Within DFT-LDA, BBaF5 (Pmn21, orthorhombic) (compare: mixture) is found to have a V0 (LDA) of 12.59 Å3/atom and a formation energy in the local density approximation of -3.629 eV/atom.

Within r²SCAN+rVV10, the (1-12) face of In2SnBr6 (indium tin bromide) (P-1, triclinic) is found to have a surface energy γ of 0.19 J/m2.

Ba2ReN3 (barium rhenium nitride) (Cmce, orthorhombic) was studied in r2SCAN meta-GGA, where its crystallographic density Dx equals 7.19 g/cm3, its E_compound − E_competing phases equals 75 meV atom⁻¹, its E_coh equals 5.15 eV/atom and its total density of states (TDOS) at EF equals 0.39 per eV per atom.

A neutral vacant Te site in PbTb2Te4 (lead terbium telluride) (P2/m, monoclinic) was studied in r²SCAN+rVV10 (remark: 4f moments left out), where its change in net magnetic moment per vacancy equals 0.00 Bohr magnetons.

Within r2SCAN meta-GGA, Li2Cd2O3 (lithium cadmium oxide) (R-3m, rhombohedral) is found to have an atomic volume of 10.9 Å3/atom.

intermetallic MgAu5Ga(113) surface (P4/mmm, tetragonal) was studied in r2SCAN meta-GGA, where its surface energy γ equals 0.85 J/m2.

NbFeSi2 (niobium iron silicide) (Pbam, orthorhombic) was studied in r2SCAN meta-GGA, where its shear modulus equals 125 GPa and its E-modulus equals 303 GPa.

Ni4Si (nickel silicide) (Cmmm, orthorhombic) was studied in r2SCAN meta-GGA, where its computed energy band gap equals 0.00 eV.

Within r2SCAN meta-GGA, intermetallic Ca3Pt4ZnAl6(010) surface (Immm, orthorhombic) (remark: on the Ca3Zn side of (010), next to Al and Ca) is found to have a r²SCAN barrier height ΔE‡ for dissociating adsorbed N2 of 1.30 eV.

Within r²SCAN+rVV10, the (11-22) surface of ScRu2 (P63/mmc) is found to have a surface energy γ of 2.65 J/m2.

Within r2SCAN meta-GGA, intermetallic YNiAl5 (P4/mmm, tetragonal) is found to have an enthalpy of formation of -0.48 eV/atom.

Zr6PtSb2 (P-62m) was studied in r2SCAN meta-GGA, where its lowest antisite pair formation energy equals 1.80 eV.

Within r²SCAN+D4, C2Nd4O (R-3m, rhombohedral) is found to have a crystallographic density Dx of 6.85 g/cm3, an E_compound − E_competing phases of -13 meV atom⁻¹ and a total density of states (TDOS) at EF of 0.35 per eV per atom.

TiTa2C3 (titanium tantalum carbide) (Immm, orthorhombic) was studied in r2SCAN meta-GGA, where its computed energy band gap equals 0.00 eV.

Within r2SCAN meta-GGA, CuPbAs (P4/nmm) is found to have an incompressibility of 52 GPa.

Nb5Ge3 (niobium germanide) (I4/mcm, tetragonal) was studied in r2SCAN meta-GGA, where its shear modulus equals 114 GPa and its E-modulus equals 286 GPa.